Computed values

Cs2PbO2 (P-1) was studied in r2SCAN meta-GGA, where its enthalpy of formation equals -1.40 eV/atom.